Compound & Symmetry & System & Method & Remark & Formation energy [eV/atom] \\
\hline
monoclinic PbSiCl6 & No. 5 & - & PBE+D3(BJ) & - & -1.16 \\
Ba2HfTiO6 & Fm-3m & - & DFT-PBE & - & -3.26 \\
rhombohedral CoNi4Si10 & No. 166 & - & DFT-PBEsol & - & -0.50 \\
MoSTe & R3m & - & MACE-MPA-0 (machine-learned potential) & doubtful: it includes the strain energy of another functional's geometry & -0.48 \\
tetragonal Li4SrSe2F2 & No. 123 & - & PET-MAD-S 1.6+D3(BJ) (machine-learned potential) & - & -2.11 \\
FeGaO2Br2 & - & isolated sheet & DFT (LDA) & - & -1.41 \\
monoclinic Ge5SiN8 & No. 6 & - & rev-vdW-DF2 & doubtful: it includes the strain energy of another functional's geometry & -0.26 \\
rhombohedral NiMnO3 & No. 146 & - & DFT-PBEsol & - & -1.39 \\